rev-vdW-DF2 gives PH₂/CoSi(100) with mixed Co/Si termination a sum of net atomic Bader charges over the adsorbate of -0.36 e, an adsorption-induced work function shift Δφ for a surface area of 1.17 nm² per adsorbate of -0.26 eV and a top harmonic vibrational frequency of the adsorbed species of 2329 cm^-1.

r2SCAN+rVV10 gives Ti(OMe)4 adsorbed on Si(111), with one H on each top Si atom (molecular adsorption, coverage 0.87 nm⁻²) an adsorbate charge state from Bader charge analysis (net charge, electron gain negative) of -0.03 e and a vacuum-level change caused by the adsorbate of -0.47 eV.

rev-vdW-DF2 predicts that NH₃ adsorbed on Rh(111) already carrying 6.0 N adatoms per square nanometre (surface cell area 1.01 nm²) (remark: the layer has a lower arrangement that the search missed) has a sum of net atomic Bader charges over the adsorbate of 0.23 e, a Δφ on adsorption of -0.91 eV and a top harmonic vibrational frequency of the adsorbed species of 3431 cm^-1.

r2SCAN+rVV10 gives CoCp(CO)2 adsorbed on amorphous SiO2 with 4.1 Si-CH3 per nm² (molecular adsorption, coverage 0.69 nm⁻²) (remark: one small patch, and a learned potential made the glass) an adsorbate charge state from Bader charge analysis (net charge, electron gain negative) of 0.02 e and a vacuum-level change caused by the adsorbate of -0.02 eV.

rev-vdW-DF2 predicts that the Mo(CH₂CHCHCH) adsorbate on Mo(110) has a sum of net atomic Bader charges over the adsorbate of -1.49 e, an adsorption-induced work function shift Δφ for a surface area of 1.12 nm² per adsorbate of -0.73 eV and a top harmonic vibrational frequency of the adsorbed species of 2949 cm^-1.

r2SCAN+rVV10 gives SiMe2Cl2 adsorbed on amorphous Al2O3 with 7.2 OH per nm² (molecular adsorption, coverage 0.90 nm⁻²) (remark: one small patch, and a learned potential made the glass; the surface is metastable, as it has a lower form; at best metastable, as a reacted form is lower in r2SCAN+rVV10) an adsorbate charge state from Bader charge analysis (net charge, electron gain negative) of 0.00 e and a vacuum-level change caused by the adsorbate of -0.24 eV.

rev-vdW-DF2 predicts that HCl adsorbed on Ru(0001) already carrying 6.9 Cl adatoms per square nanometre (surface cell area 1.02 nm²) (remark: an adsorbed state may be short-lived) has a sum of net atomic Bader charges over the adsorbate of -0.02 e, a Δφ on adsorption of 0.41 eV and a top harmonic vibrational frequency of the adsorbed species of 2633 cm^-1.

rev-vdW-DF2 predicts that Al(N(CH₃)₂)2 adsorbed on the Al-terminated Al₃Ta(110) surface has a sum of net atomic Bader charges over the adsorbate of -0.36 e, an adsorption-induced work function shift Δφ for a surface area of 1.4 nm² per adsorbate of -0.85 eV and a top harmonic vibrational frequency of the adsorbed species of 2974 cm^-1.